Simulation summary

With PBEsol, we obtain for Pt at the Au position in Cu3Au2 in P4/m (1 in 12) a substitution energy E_sub of -0.36 eV.

With HSE06, we obtain for Al at the Ni position in Ni2NbSi2 in I4/mmm (1 in 10) a substitution energy E_sub of 0.88 eV.

With PET-MAD-S 1.6 (machine-learned potential), we obtain for Hg at the Cd position in CdMg2Se2Te in Cm (1 in 6) a substitution energy E_sub of 0.94 eV.

Calculations on Fe at the Cu position (next to 3 Ag and 9 Cu) in Cu2Ag3 in R-3m (1 in 16) with r²SCAN yield a substitution energy E_sub of 0.66 eV.

Calculations on Au at the Zn position (site 2 of 2) in cation-ordered wurtzite WZn3N4 (1 in 12) with HSE06 yield a substitution energy E_sub of 4.27 eV.

With r²SCAN, we obtain for Mo at the Sn position in chalcopyrite cadmium tin phosphide in I-42d (1 in 8) a substitution energy E_sub of 0.95 eV.

With PBEsol, we obtain for Te at the Sb position (site 3 of 3) in AlGa6AsSb6 in Imm2 (1 in 12) (remark: doubtful) a substitution energy E_sub of 0.23 eV.

With SevenNet-l3i5 (machine-learned potential), we obtain for P at the C position in InSc3C in R-3m (1 in 7) a substitution energy E_sub of -0.64 eV.

Calculations on B at the N position (next to 1 Hf, 4 Nb and 1 Ti) in NbTi2HfN4 in P4mm (1 in 16) with HSE06 (remark: doubtful) yield a substitution energy E_sub of 0.99 eV.

Calculations on Se at the As position in chalcopyrite-ordered Ga2AsSb (1 in 8) with PBEsol (remark: doubtful) yield a substitution energy E_sub of 0.14 eV.

Calculations on In at the Zn position (site 1 of 3) in Zn4PdCa2Si3 in P-4m2 (1 in 12) with PBEsol (remark: doubtful: it relaxed to a cell whose proportions differ from the given one's by over 8%) yield a substitution energy E_sub of 0.77 eV.

With PBEsol, we obtain for As at the P position in AlPO4 (aluminum phosphate) in Cmcm (1 in 8) a substitution energy E_sub of 4.05 eV.

With r²SCAN+D3(BJ), we obtain for In at the Si position in SiBiSe3 in R-3 (1 in 6) a substitution energy E_sub of 0.70 eV.

With HSE06, we obtain for Al at the Si position in Cu2SiSSe2 in Cmc2_1 (1 in 6) (remark: doubtful: it includes the strain energy of another functional's geometry) a substitution energy E_sub of -0.81 eV.

Calculations on As at the Cr position in A15 trichromium silicide (1 in 24) with HSE06 yield a substitution energy E_sub of 1.43 eV.

Calculations on Ge at the Al position in AlCo2Si2 in P-3m1 (1 in 9) with MS-B86bl (remark: doubtful: it includes the strain energy of another functional's geometry) yield a substitution energy E_sub of 0.67 eV.